La3Pt8Sn (R3m) | r²SCAN | absorption of a small sphere in water (400 to 700 nm) 12 μm²/μm³ | absorption of a small sphere in water (700 to 1350 nm) 5.3 μm²/μm³
Y3Sc3CuTe2 (P-62m) | r²SCAN | absorption of a small sphere in water (400 to 700 nm) 19 μm²/μm³ | absorption of a small sphere in water (700 to 1350 nm) 6.8 μm²/μm³
YZrRhIr (P4mm) | r²SCAN | absorption of a small sphere in water (400 to 700 nm) 17 μm²/μm³ | absorption of a small sphere in water (700 to 1350 nm) 6.9 μm²/μm³
Zn2Ga4Al3 (P3m1) | r²SCAN | absorption of a small sphere in water (400 to 700 nm) 1.5 μm²/μm³ | absorption of a small sphere in water (700 to 1350 nm) 0.40 μm²/μm³
La2Ni4PdSi3 (P-4m2) | r²SCAN | absorption of a small sphere in water (400 to 700 nm) 21 μm²/μm³ | absorption of a small sphere in water (700 to 1350 nm) 6.8 μm²/μm³
MgPd6Pt2 (P42/mnm) | r²SCAN | absorption of a small sphere in water (400 to 700 nm) 16 μm²/μm³ | absorption of a small sphere in water (700 to 1350 nm) 3.1 μm²/μm³
La3Au4Si4 (Immm) | r²SCAN | absorption of a small sphere in water (400 to 700 nm) 16 μm²/μm³ | absorption of a small sphere in water (700 to 1350 nm) 6.8 μm²/μm³
Ta5Mo4Mn (P4/mmm) | r²SCAN | absorption of a small sphere in water (400 to 700 nm) 12 μm²/μm³ | absorption of a small sphere in water (700 to 1350 nm) 4.6 μm²/μm³
CaMoB3 (P21/m) | r²SCAN | absorption of a small sphere in water (400 to 700 nm) 17 μm²/μm³ | absorption of a small sphere in water (700 to 1350 nm) 6.1 μm²/μm³
Ag7Au3Zn (P3m1) | r²SCAN | absorption of a small sphere in water (400 to 700 nm) 38 μm²/μm³ | absorption of a small sphere in water (700 to 1350 nm) 1.6 μm²/μm³
WGa12Al6 (R-3) | r²SCAN | absorption of a small sphere in water (400 to 700 nm) 8.1 μm²/μm³ | absorption of a small sphere in water (700 to 1350 nm) 2.6 μm²/μm³
YPd2P2 (I4/mmm) | r²SCAN | absorption of a small sphere in water (400 to 700 nm) 16 μm²/μm³ | absorption of a small sphere in water (700 to 1350 nm) 7.7 μm²/μm³